1. Ta2W2Mo intermetallic [Fmm2], -1.6% uniaxial strain along [001]: PBEsol density of states within about 0.2 eV of the Fermi level 0.545 states/eV per atom, energy relative to the unstrained cell 3.876 meV/atom, uniaxial stress, positive in tension -4.631 GPa
2. MoVP2Br2 [P-6m2]: r2SCAN+rVV10 density of states within about 0.2 eV of the Fermi level 1.009 states/eV per atom
3. AgAs2 [Pnnm]: PBEsol density of states within about 0.2 eV of the Fermi level 0.264 states/eV per atom
4. vanadium cadmium nitride (V3CdN) [Pm-3m]: r2SCAN density of states within about 0.2 eV of the Fermi level 0.700 states/eV per atom, spin polarisation near the Fermi level 22.85 %, largest spin moment on one atom 1.200 μB
5. CdZn2OTe2 [Cm]: r2SCAN+rVV10 density of states within about 0.2 eV of the Fermi level 0.041 states/eV per atom
6. chromium tantalum carbide (CrTaC2) [P4/mmm]: r2SCAN density of states within about 0.2 eV of the Fermi level 0.211 states/eV per atom, mean Fermi velocity 5.981 10⁵ m/s, spin polarisation near the Fermi level 21.57 %, shear modulus (Hill average) 202.1 GPa, Young's modulus (Hill average) 491.2 GPa, elastic constant C11 570.5 GPa
7. HfTi2V2N5 [Immm], +1.5% shear strain between [100] and [001]: PBEsol density of states within about 0.2 eV of the Fermi level 0.626 states/eV per atom, energy relative to the unstrained cell 1.481 meV/atom, shear stress 3.322 GPa
8. SrZrPd4Ga4 [P4mm], -1.5% biaxial strain in the (001) plane: PBE density of states within about 0.2 eV of the Fermi level 0.564 states/eV per atom, energy relative to the unstrained cell 2.055 meV/atom, mean in-plane stress, positive in tension -1.167 GPa
9. FeB-type TiSi [Pnma], -1.2% biaxial strain in the (100) plane: PBE density of states within about 0.2 eV of the Fermi level 0.314 states/eV per atom, energy relative to the unstrained cell 4.402 meV/atom, mean in-plane stress, positive in tension -3.448 GPa
10. Fe3CoNi intermetallic [Fmm2]: PBEsol (remark: doubtful) density of states within about 0.2 eV of the Fermi level 0.888 states/eV per atom
11. Ge2C3 [R-3m], at 3 GPa: LDA density of states within about 0.2 eV of the Fermi level 0.166 states/eV per atom
12. Pt2Si [P63/mmc]: PBEsol (remark: doubtful: it relaxed to a cell whose proportions differ from the given one's by over 8%) density of states within about 0.2 eV of the Fermi level 0.473 states/eV per atom
13. WC-type MoP, -1.2% biaxial strain in the (0001) plane: PBEsol density of states within about 0.2 eV of the Fermi level 0.362 states/eV per atom, mean Fermi velocity 6.597 10⁵ m/s, energy relative to the unstrained cell 5.310 meV/atom, mean in-plane stress, positive in tension -4.883 GPa
14. Ni2Cu3Al3 [C2/m], +3% biaxial strain in the (010) plane: r2SCAN density of states within about 0.2 eV of the Fermi level 0.321 states/eV per atom
15. ZrTiSe3Te, isolated sheet: PBE density of states within about 0.2 eV of the Fermi level 0.249 states/eV per atom
16. Cs2Ba3Sr3 intermetallic [R3m]: AM05 density of states within about 0.2 eV of the Fermi level 1.283 states/eV per atom
17. cobalt hafnium silicide (Co2HfSi2) [I4/mmm]: rSCAN density of states within about 0.2 eV of the Fermi level 0.457 states/eV per atom
18. magnesium zinc selenide (Mg3ZnSe4) [Pm-3m]: MS2 (remark: doubtful) density of states within about 0.2 eV of the Fermi level 0.036 states/eV per atom
19. Sn2GeC [P-4m2], at 2 GPa: PBE density of states within about 0.2 eV of the Fermi level 0.179 states/eV per atom, mean Fermi velocity 3.785 10⁵ m/s
20. LiHfZr2 intermetallic [Pmm2], at 6 GPa: LDA density of states within about 0.2 eV of the Fermi level 1.131 states/eV per atom, mean Fermi velocity 2.698 10⁵ m/s
21. LiNiAl2 intermetallic [Fm-3m], at 4 GPa: LDA density of states within about 0.2 eV of the Fermi level 0.238 states/eV per atom, mean Fermi velocity 9.455 10⁵ m/s
22. ThLa intermetallic [Pm-3m], on the lattice of ThDy: LDA+SOC density of states within about 0.2 eV of the Fermi level 1.964 states/eV per atom, mean Fermi velocity 3.492 10⁵ m/s
23. CoNi3Ge2Si2 [Pm]: PBEsol density of states within about 0.2 eV of the Fermi level 0.303 states/eV per atom
24. AgInCuSn [Pm]: PBE density of states within about 0.2 eV of the Fermi level 0.366 states/eV per atom
25. MnPtGa [P63/mmc], +0.5% uniaxial strain along [1-100]: PBEsol density of states within about 0.2 eV of the Fermi level 0.575 states/eV per atom, spin polarisation near the Fermi level -30.52 %, largest spin moment on one atom 3.268 μB, energy relative to the unstrained cell 0.154 meV/atom, uniaxial stress, positive in tension 0.739 GPa
26. Sc4TiN4P [Cm], -3% biaxial strain in the (100) plane: LDA density of states within about 0.2 eV of the Fermi level 0.209 states/eV per atom
27. ZrVMn intermetallic [Imma]: r2SCAN density of states within about 0.2 eV of the Fermi level 0.731 states/eV per atom
28. hafnium niobium carbide (Hf3Nb2C5) [R-3m], at 10 GPa: PBEsol density of states within about 0.2 eV of the Fermi level 0.283 states/eV per atom
29. 1T-TaSe2 [P-3m1]: vdW-DF-cx density of states within about 0.2 eV of the Fermi level 0.557 states/eV per atom
30. AgBSi [P63/mmc]: LDA density of states within about 0.2 eV of the Fermi level 0.143 states/eV per atom
31. PtPdGeSi [Pmc21]: PBEsol density of states within about 0.2 eV of the Fermi level 0.254 states/eV per atom
32. cobalt platinum nickel silicide (CoPt2NiSi4) [Pm], +1.5% biaxial strain in the (001) plane: PBE density of states within about 0.2 eV of the Fermi level 0.275 states/eV per atom, energy relative to the unstrained cell 5.573 meV/atom, mean in-plane stress, positive in tension 4.305 GPa